r2SCAN+rVV10 run on (10-1) PaOI3 surface in C2/m finished: surface energy = 0.14 J/m2
r2SCANh run on Sr4La2Bi2Mg3NiTa2Sb2O24 in P-1 (remark: the magnetic order is undecided) finished: largest atomic moment = 1.71 μB, magnetisation = 0.05 T, lead of parallel spins over the best other order = 0.0 meV per magnetic atom
r2SCAN run on phenakite (beryllium silicate), (01-12) face finished: surface energy = 1.43 J/m2
r2SCAN run on (010) Ca2Ta(PO4)3 surface in Fddd finished: ionization potential = 7.17 eV
DD-r2SCANH with spin-orbit coupling run on Li10Lu10O19 in Imm2 finished: computed band gap = 2.48 eV
r2SCAN run on Co3InSnS2 in R-3m, neutral S vacancy finished: change of the net moment by a vacancy = 4.1 μB
r2SCAN run on Ag16MnAl7SiB7O32 in P1 (remark: the magnetic order is undecided) finished: magnetic moment = 0.08 μB/atom
r2SCAN run on CdInBr3 in Pnma finished: volume = 31.1 Å³/atom
r2SCANh run on NaCuU2V2O12 in P21 finished: formation energy = -2.72 eV/atom
r2SCAN run on Hf3O in P6322 finished: magnetic moment = 0.00 μB/atom
r2SCAN run on (001) Co4Sc3GaCr4O16 surface in P2 finished: surface energy = 1.41 J/m2
r2SCAN+U run on Ni13Ir2O16 in R-3m finished: largest atomic moment = 1.70 μB, magnetisation = 0.08 T, lead of parallel spins over the best other order = -88 meV per magnetic atom
r2SCAN+U run on Fe2W3O12 in Pbcn finished: volume = 16.8 Å³/atom
r2SCAN run on Zr5Ir3Au7 in Imm2 finished: shear modulus = 53 GPa, Young's modulus = 145 GPa
RPBE run on (0001) Pd3Au3Zn2Ga2Al2 surface in P-3m1, slab: large finished: adsorption energy of H by RPBE = 0.23 eV, adsorption energy of CO by RPBE = -0.30 eV, adsorption energy of H less that of CO by RPBE = 0.53 eV
r2SCAN+rVV10 run on Cd4ZnBe3S8 in P-4 finished: shear modulus = 32 GPa, Young's modulus = 83 GPa